Calculated properties

| Formula | Symmetry | Functional | Wave-like tunneling fraction of the lattice thermal conductivity at 300 K calculated with r2SCAN [%] | r2SCAN Boltzmann-transport lattice thermal conductivity anisotropy (highest/lowest direction) at 300 K | Lattice thermal conductivity along the least conductive direction at 300 K (BTE, r2SCAN) [W/m-K] | Average frequency-normalised phonon broadening at 300 K at the r2SCAN level [%] | Isotropic average of the lattice thermal conductivity tensor at 300 K (Boltzmann transport, r2SCAN meta-GGA) [W/m-K] | experimental value |
|---|---|---|---|---|---|---|---|---|
| Mg2Cu3SbO6 | R-3c | Boltzmann equation in r2SCAN | 3.00 | 1.23 | 14.37 | 1.1 | 15.47 | - |
| lanthanum silver indium selenide (La3AgIn2Se8) | Cmc2_1 | Boltzmann equation in r2SCAN | 40 | 1.74 | 0.54 | 4.3 | 0.67 | - |
| scheelite-type strontium molybdate | I4_1/a | Boltzmann equation in r2SCAN | 7.00 | 1.17 | 3.32 | 2.1 | 3.70 | thermal conductivity 4.2 W/(m K) (tetragonal, single crystal, along c, 300 K) |
| CdBeGe2As4 | I-4 | Boltzmann equation in r2SCAN | 0.00 | 1.26 | 12.00 | 0.6 | 14.09 | - |
| cesium silver indium telluride (CsAgIn2Te4) | P3_121 | Boltzmann equation in r2SCAN | 21 | 1.02 | 0.56 | 4.6 | 0.57 | - |